With r²SCAN with HSE06's shift, we obtain for Sb0.19Te0.81 glass (remark: a learned potential made the glass; this method failed a lab check: Tauc gap, between like materials) a theoretical Tauc gap of 0.599 eV.
With r²SCAN with HSE06's shift, we obtain for Si0.59Ba0.18P0.16Ge0.07O1.9 glass (remark: a learned potential made the glass) a theoretical Tauc gap of 6.330 eV and a n(633 nm) of 1.548.
Calculations on aluminum hafnium oxynitride glass (Hf/(Al+Hf) = 0.31, N/(N+O) = 0.2) with r²SCAN with HSE06's shift (remark: a learned potential made the glass) yield a theoretical Tauc gap of 4.457 eV and a n(633 nm) of 1.955.
Calculations on Si0.3As0.35Te0.12S0.23 glass with r²SCAN with HSE06's shift (remark: a learned potential made the glass; this method failed a lab check: Tauc gap, between like materials) yield a theoretical Tauc gap of 1.280 eV.
With r²SCAN with HSE06's shift, we obtain for silicon yttrium oxynitride glass (Y/(Si+Y) = 0.27, N/(N+O) = 0.48) (remark: a learned potential made the glass) a theoretical Tauc gap of 4.661 eV and a n(633 nm) of 1.919.
With r²SCAN with HSE06's shift, we obtain for Si0.22Zr0.18Zn0.06Te0.54O1.94 glass (remark: a learned potential made the glass) a theoretical Tauc gap of 3.835 eV and a n(633 nm) of 1.979.
With r²SCAN with HSE06's shift, we obtain for Si0.7K0.3O1.55 glass (remark: a learned potential made the glass) a theoretical Tauc gap of 6.160 eV and a n(633 nm) of 1.468.
Calculations on Ta0.93Ge0.07O2.46 glass with r²SCAN with HSE06's shift (remark: a learned potential made the glass) yield a theoretical Tauc gap of 4.652 eV and a n(633 nm) of 2.092.
With r²SCAN with HSE06's shift, we obtain for Ge0.08As0.07Se0.78S0.07 glass (remark: a learned potential made the glass; this method failed a lab check: Tauc gap, between like materials) a theoretical Tauc gap of 1.545 eV.
Calculations on silicon zirconium oxynitride glass (Zr/(Si+Zr) = 0.09, N/(N+O) = 0.62) with r²SCAN with HSE06's shift (remark: a learned potential made the glass) yield a theoretical Tauc gap of 4.063 eV and a n(633 nm) of 1.919.
Calculations on Al0.59Si0.27Ti0.14O1.705 glass with r²SCAN with HSE06's shift (remark: a learned potential made the glass) yield a theoretical Tauc gap of 4.330 eV and a n(633 nm) of 1.703.
Calculations on Ge0.49Sb0.14Se0.37 glass with r²SCAN with HSE06's shift (remark: a learned potential made the glass; this method failed a lab check: Tauc gap, between like materials) yield a theoretical Tauc gap of 0.588 eV.
With r²SCAN with HSE06's shift, we obtain for Nb0.19Ti0.12Ta0.06Te0.63O2.125 glass (remark: a learned potential made the glass) a theoretical Tauc gap of 3.510 eV and a n(633 nm) of 2.214.
With r²SCAN with HSE06's shift, we obtain for B0.44Al0.33Ge0.23O1.615 glass (remark: a learned potential made the glass) a theoretical Tauc gap of 5.197 eV and a n(633 nm) of 1.598.
With r²SCAN with HSE06's shift, we obtain for Ge0.36Se0.42S0.22 glass (remark: a learned potential made the glass; this method failed a lab check: Tauc gap, between like materials) a theoretical Tauc gap of 1.645 eV.
Calculations on Ge0.13Sb0.06Te0.81 glass with r²SCAN with HSE06's shift (remark: a learned potential made the glass; this method failed a lab check: Tauc gap, between like materials) yield a theoretical Tauc gap of 0.520 eV.
Calculations on a-(Bi<sub>2</sub>O<sub>3</sub>)<sub>0.389</sub>(ZrO<sub>2</sub>)<sub>0.375</sub>(ZnO)<sub>0.236</sub> with r²SCAN with HSE06's shift (remark: a learned potential made the glass) yield a theoretical Tauc gap of 3.334 eV and a n(633 nm) of 2.362.
With r²SCAN with HSE06's shift, we obtain for amorphous Hf31Y29Zr26Al14 oxide (remark: a learned potential made the glass) a theoretical Tauc gap of 5.351 eV and a n(633 nm) of 2.028.
Calculations on silicon calcium oxynitride glass (Ca/(Si+Ca) = 0.13, N/(N+O) = 0.62) with r²SCAN with HSE06's shift (remark: a learned potential made the glass) yield a theoretical Tauc gap of 5.144 eV and a n(633 nm) of 1.861.
With r²SCAN with HSE06's shift, we obtain for amorphous Al47Si33Hf20 oxide (remark: a learned potential made the glass) a theoretical Tauc gap of 6.187 eV and a n(633 nm) of 1.697.
Calculations on silicon aluminum oxynitride glass (Al/(Si+Al) = 0.27, N/(N+O) = 0.58) with r²SCAN with HSE06's shift (remark: a learned potential made the glass) yield a theoretical Tauc gap of 5.057 eV and a n(633 nm) of 1.857.
With r²SCAN with HSE06's shift, we obtain for Ge0.25Si0.26Te0.25Se0.24 glass (remark: a learned potential made the glass; this method failed a lab check: Tauc gap, between like materials) a theoretical Tauc gap of 1.078 eV.
With r²SCAN with HSE06's shift, we obtain for Hf0.5Pb0.5O1.5 glass (remark: a learned potential made the glass) a theoretical Tauc gap of 3.157 eV and a n(633 nm) of 2.277.
Calculations on Ge0.35As0.24Te0.28Se0.13 glass with r²SCAN with HSE06's shift (remark: a learned potential made the glass; this method failed a lab check: Tauc gap, between like materials) yield a theoretical Tauc gap of 0.695 eV.
With r²SCAN with HSE06's shift, we obtain for Ge0.3As0.21Se0.49 glass (remark: a learned potential made the glass; this method failed a lab check: Tauc gap, between like materials) a theoretical Tauc gap of 1.215 eV.
With r²SCAN with HSE06's shift, we obtain for amorphous Sb36As14Se50 (remark: a learned potential made the glass; this method failed a lab check: Tauc gap, between like materials) a theoretical Tauc gap of 1.196 eV.
With r²SCAN with HSE06's shift, we obtain for amorphous Hf50Si23Lu14Al13 oxide (remark: a learned potential made the glass) a theoretical Tauc gap of 5.815 eV and a n(633 nm) of 1.875.
Calculations on amorphous Ge28Sn11Te61 with r²SCAN with HSE06's shift (remark: a learned potential made the glass; this method failed a lab check: Tauc gap, between like materials) yield a theoretical Tauc gap of 0.372 eV.
With r²SCAN with HSE06's shift, we obtain for silicon boron aluminum oxynitride glass (B/(Si+B+Al) = 0.32, Al/(Si+B+Al) = 0.17, N/(N+O) = 0.09) (remark: a learned potential made the glass) a theoretical Tauc gap of 6.659 eV and a n(633 nm) of 1.530.
Calculations on Sb0.47Te0.53 glass with r²SCAN with HSE06's shift (remark: a learned potential made the glass; this method failed a lab check: Tauc gap, between like materials) yield a theoretical Tauc gap of 0.561 eV.
Calculations on Si0.7Ge0.16Al0.14O1.93 glass with r²SCAN with HSE06's shift (remark: a learned potential made the glass) yield a theoretical Tauc gap of 6.285 eV and a n(633 nm) of 1.503.
Calculations on Ta0.62Hf0.28Zr0.1O2.31 glass with r²SCAN with HSE06's shift (remark: a learned potential made the glass) yield a theoretical Tauc gap of 4.876 eV and a n(633 nm) of 2.090.